Computed values

[r²SCAN+rVV10] Cs2ZnPH (P21/m): average Bader volume per Cs atom = 38.9 Å^3, average Bader volume per Zn atom = 18.4 Å^3, average Bader volume per P atom = 37.5 Å^3, average Bader volume per H atom = 12.6 Å^3
[DFT-r2SCAN] HfTi5Rh6 (Immm): average Bader volume per Hf atom = 13.6 Å^3, average Bader volume per Ti atom = 9.7 Å^3, average Bader volume per Rh atom = 19.9 Å^3
[DFT-r2SCAN] Sn2Mg2CaSr (P-3m1): average Bader volume per Sr atom = 22.4 Å^3, average Bader volume per Ca atom = 15.3 Å^3, average Bader volume per Mg atom = 9.2 Å^3, average Bader volume per Sn atom = 57.2 Å^3
[DFT-r2SCAN] Rh2GeP (Pmc21): average Bader volume per Rh atom = 15.3 Å^3, average Bader volume per Ge atom = 13.1 Å^3, average Bader volume per P atom = 14.4 Å^3
[DFT-r2SCAN] M'-type lutetium orthotantalate: average Bader volume per Lu atom = 11.4 Å^3, average Bader volume per Ta atom = 9.3 Å^3, average Bader volume per O atom = 12.7 Å^3
[DFT-r2SCAN] Li2KRbS2 (P4mm): average Bader volume per Rb atom = 28.1 Å^3, average Bader volume per K atom = 22.2 Å^3, average Bader volume per Li atom = 3.7 Å^3, average Bader volume per S atom = 39.2 Å^3
[r²SCAN+rVV10] C6H6KNaO7 (P-1): average Bader volume per K atom = 19.6 Å^3, average Bader volume per Na atom = 8.3 Å^3, average Bader volume per H atom = 4.9 Å^3, average Bader volume per C atom = 5.9 Å^3, average Bader volume per O atom = 16.9 Å^3
[DFT-r2SCAN] GaAuPd2Sc4 (R-3m): average Bader volume per Sc atom = 11.2 Å^3, average Bader volume per Pd atom = 25.8 Å^3, average Bader volume per Au atom = 28.5 Å^3, average Bader volume per Ga atom = 23.4 Å^3
[DFT-r2SCAN] OsGa3 (P42/mnm): average Bader volume per Os atom = 21.5 Å^3, average Bader volume per Ga atom = 16.6 Å^3
[DFT-r2SCAN] FeLa4 (Fdd2): average Bader volume per La atom = 36.9 Å^3, average Bader volume per Fe atom = 25.2 Å^3
[DFT-r2SCAN] Hf4BN2 (Cmcm): average Bader volume per Hf atom = 13.6 Å^3, average Bader volume per B atom = 16.9 Å^3, average Bader volume per N atom = 11.9 Å^3
[DFT-r2SCAN] NaMg3Al6Si6O18(BO3)3(OH)4 (R3m): average Bader volume per O atom = 14.7 Å^3
[r²SCAN+rVV10] C19H14F3OP (P-1): average Bader volume per C atom = 11.2 Å^3, average Bader volume per H atom = 6.3 Å^3, average Bader volume per P atom = 5.0 Å^3, average Bader volume per O atom = 18.6 Å^3, average Bader volume per F atom = 14.6 Å^3
[DFT-r2SCAN] Bi2GaSc6 (P-62m): average Bader volume per Sc atom = 15.1 Å^3, average Bader volume per Ga atom = 37.0 Å^3, average Bader volume per Bi atom = 43.2 Å^3
[DFT-r2SCAN] Pb3YbCa2Li3 (P-6m2): average Bader volume per Li atom = 4.1 Å^3, average Bader volume per Ca atom = 16.3 Å^3, average Bader volume per Yb atom = 20.2 Å^3, average Bader volume per Pb atom = 54.7 Å^3
[DFT-r2SCAN] WCoIr2 (Amm2): average Bader volume per W atom = 12.5 Å^3, average Bader volume per Co atom = 10.5 Å^3, average Bader volume per Ir atom = 15.9 Å^3